First-principles data

According to r2SCAN with a full core hole, an O atom (neighbours In at 2.02 Å (which has 4 O), In at 2.09 Å (5 O), In at 2.16 Å (5 O); 2.61 Å from the defect) at an O vacancy (charge 0; the missing O was bonded to 1 In, 1 Ga and 1 Zn; nearest metals Zn at 1.6 Å, Ga at 1.6 Å, In at 2.2 Å, Ga at 3.2 Å and Ga at 3.7 Å) in amorphous In-Ga-Zn oxide (In:Ga:Zn = 3:2:1) (remark: such values missed their lab check; a learned potential made the glass) has a shift of the onset of the O K-edge absorption (relative to the same atom without the defect) of -0.41 eV and a shift of the centroid of the O K-edge absorption (relative to the same atom without the defect) of -0.03 eV.
According to LAK with a full core hole on r2SCAN geometries, an O atom (neighbours Zn at 1.89 Å (which has 4 O), In at 2.19 Å (6 O), In at 2.21 Å (5 O), In at 2.27 Å (5 O); 3.0 Å from the defect) at an O vacancy (charge 0; the missing O was bonded to 3 In and 1 Zn; nearest metals In at 2.0 Å, In at 2.1 Å, Zn at 2.5 Å, In at 2.7 Å and Zn at 2.9 Å) in amorphous In-Ga-Zn-O (In:Ga:Zn = 3:1:1) (remark: such values missed their lab check; a learned potential made the glass; it may ionize in a larger cell) has a shift of the onset of the O K-edge absorption (relative to the same atom without the defect) of -0.84 eV and a shift of the centroid of the O K-edge absorption (relative to the same atom without the defect) of 0.04 eV.
According to r2SCAN with half a core hole, an O atom (of a hydroxyl; neighbours Zn at 2.04 Å (which has 4 O), Zn at 2.13 Å (4 O), Zn at 2.17 Å (5 O); H at 0.975 Å; 0.97 Å from the defect) at interstitial H (charge +1; as a hydroxyl; nearest metals Zn at 2.4 Å, Zn at 2.4 Å, Zn at 2.5 Å, Zn at 2.8 Å and Zn at 2.8 Å) in a-InZnO (In:Zn = 1:5) (remark: such values missed their lab check; a learned potential made the glass) has a shift of the onset of the O K-edge absorption (relative to the same atom without the defect) of 2.16 eV and a shift of the centroid of the O K-edge absorption (relative to the same atom without the defect) of 1.13 eV.
According to LAK with a full core hole on r2SCAN geometries, an O atom (of a hydroxyl; neighbours Ga at 1.87 Å (which has 4 O), Ga at 1.96 Å (6 O); H at 0.976 Å; 0.98 Å from the defect) at interstitial H (charge +1; as a hydroxyl; nearest metals Ga at 2.4 Å, Ga at 2.5 Å, In at 3.0 Å, Ga at 3.2 Å and Ga at 3.3 Å) in a-InGaO (In:Ga = 1:2) (remark: such values missed their lab check; a learned potential made the glass; includes a lasting rearrangement of the glass) has a shift of the onset of the O K-edge absorption (relative to the same atom without the defect) of 2.27 eV and a shift of the centroid of the O K-edge absorption (relative to the same atom without the defect) of 0.91 eV.
At the r2SCAN with half a core hole level, an O atom (neighbours Ga at 1.82 Å (which has 4 O), Zn at 2.04 Å (4 O), In at 2.15 Å (5 O); 4.0 Å from the defect) at an O vacancy (charge 0; the missing O was bonded to 2 In and 1 Zn; nearest metals Zn at 1.6 Å, In at 1.9 Å, In at 1.9 Å, Ga at 3.3 Å and Zn at 3.6 Å) in InGaZnO₄ quenched into the amorphous state at 3 K ps⁻¹ (remark: such values missed their lab check; a learned potential made the glass) shows a shift of the onset of the O K-edge absorption (relative to the same atom without the defect) of -0.39 eV and a shift of the centroid of the O K-edge absorption (relative to the same atom without the defect) of -0.06 eV.
According to r2SCAN with half a core hole, an O atom (neighbours Ga at 1.78 Å (which has 4 O), Ga at 1.86 Å (5 O); 2.41 Å from the defect) at an O vacancy (charge +2; the missing O was bonded to 3 Ga; nearest metals Ga at 1.9 Å, Ga at 2.2 Å, Ga at 2.8 Å, Ga at 3.0 Å and Ga at 3.3 Å) in a-InGaO (In:Ga = 1:5) (remark: such values missed their lab check; a learned potential made the glass; includes a lasting rearrangement of the glass) has a shift of the onset of the O K-edge absorption (relative to the same atom without the defect) of -1.06 eV and a shift of the centroid of the O K-edge absorption (relative to the same atom without the defect) of -0.54 eV.
According to r2SCAN with a full core hole, an O atom (neighbours Ga at 1.85 Å (which has 5 O), Ga at 1.89 Å (4 O), Ga at 1.90 Å (5 O); 2.39 Å from the defect) at an O vacancy (charge +2; the missing O was bonded to 4 Ga; nearest metals Ga at 2.0 Å, Ga at 2.1 Å, Ga at 2.5 Å, Ga at 2.7 Å and Ga at 3.1 Å) in amorphous Ga₂O₃ (a-Ga₂O₃) (remark: such values missed their lab check; a learned potential made the glass) has a shift of the onset of the O K-edge absorption (relative to the same atom without the defect) of 0.51 eV and a shift of the centroid of the O K-edge absorption (relative to the same atom without the defect) of 0.28 eV.
At the r2SCAN with a full core hole level, an O atom (of a hydroxyl; neighbours Ga at 1.87 Å (which has 4 O), In at 2.18 Å (5 O); H at 0.990 Å; 0.99 Å from the defect) at interstitial H (charge +1; as a hydroxyl; nearest metals In at 2.5 Å, Ga at 2.5 Å, Zn at 2.9 Å, In at 2.9 Å and In at 3.1 Å) in amorphous In-Ga-Zn-O (In:Ga:Zn = 5:1:3) (remark: such values missed their lab check; a learned potential made the glass; includes a lasting rearrangement of the glass) shows a shift of the onset of the O K-edge absorption (relative to the same atom without the defect) of 1.94 eV and a shift of the centroid of the O K-edge absorption (relative to the same atom without the defect) of 1.32 eV.
According to LAK with a full core hole on r2SCAN geometries, an O atom (of a hydroxyl; neighbours Ga at 1.85 Å (which has 4 O), In at 2.16 Å (5 O); H at 0.990 Å; 0.99 Å from the defect) at interstitial H (charge +1; as a hydroxyl; nearest metals Ga at 2.4 Å, Ga at 2.6 Å, In at 2.8 Å, Zn at 3.1 Å and In at 3.3 Å) in amorphous In-Ga-Zn-O (In:Ga:Zn = 1:1:2) (remark: such values missed their lab check; a learned potential made the glass) has a shift of the onset of the O K-edge absorption (relative to the same atom without the defect) of 2.48 eV and a shift of the centroid of the O K-edge absorption (relative to the same atom without the defect) of 0.80 eV.
According to r2SCAN with a full core hole, an O atom (of a hydroxyl; neighbours Ga at 2.00 Å (which has 4 O), In at 2.28 Å (5 O), Zn at 2.37 Å (5 O); H at 0.974 Å; 0.97 Å from the defect) at interstitial H (charge +1; as a hydroxyl; nearest metals Ga at 2.4 Å, Zn at 2.8 Å, In at 2.8 Å, In at 3.4 Å and In at 3.5 Å) in amorphous In-Ga-Zn oxide (In:Ga:Zn = 2:3:1) (remark: such values missed their lab check; a learned potential made the glass) has a shift of the onset of the O K-edge absorption (relative to the same atom without the defect) of 2.23 eV and a shift of the centroid of the O K-edge absorption (relative to the same atom without the defect) of 0.68 eV.
According to LAK with a full core hole on r2SCAN geometries, an O atom (neighbours Zn at 1.91 Å (which has 4 O), Zn at 2.00 Å (4 O), Zn at 2.01 Å (4 O), In at 2.13 Å (4 O); 2.89 Å from the defect) at an O vacancy (charge 0; the missing O was bonded to 1 In and 2 Zn; nearest metals Zn at 1.4 Å, Zn at 1.7 Å, In at 1.9 Å, Zn at 3.4 Å and Zn at 3.5 Å) in a-InZnO (In:Zn = 1:1) (remark: such values missed their lab check; a learned potential made the glass) has a shift of the onset of the O K-edge absorption (relative to the same atom without the defect) of 0.04 eV and a shift of the centroid of the O K-edge absorption (relative to the same atom without the defect) of -0.03 eV.
At the r2SCAN with half a core hole level, an O atom (neighbours Zn at 2.03 Å (which has 4 O), In at 2.15 Å (5 O), In at 2.28 Å (5 O), In at 2.32 Å (5 O); 2.6 Å from the defect) at an O vacancy (charge +2; the missing O was bonded to 4 In and 1 Zn; nearest metals Zn at 2.2 Å, In at 2.5 Å, In at 2.6 Å, In at 2.7 Å and In at 2.8 Å) in amorphous In-Zn oxide (In:Zn = 5:1) (remark: such values missed their lab check; a learned potential made the glass) shows a shift of the onset of the O K-edge absorption (relative to the same atom without the defect) of -0.19 eV and a shift of the centroid of the O K-edge absorption (relative to the same atom without the defect) of -0.02 eV.